Calculated properties

amorphous Si62B31La7 oxynitride with 38% N / r²SCAN (remark: a learned potential made the glass) / static relative permittivity εr 6.600
Zn0.48Hf0.26Sn0.16Ga0.1Ox glass / r2SCAN with HSE06's shift (remark: a learned potential made the glass) / refractive index (633 nm) 2.014
amorphous Hf82Al18 oxynitride with 14% N / r2SCAN+rVV10 (remark: a learned potential made the glass) / electronic dielectric constant 4.55 / total static dielectric constant 20.1
amorphous Si94Sr6 oxide / a learned potential / density (d) 2.344 g/cm³ / number density n 66.211 atoms/nm³ / mean cation co-ordination number 4.151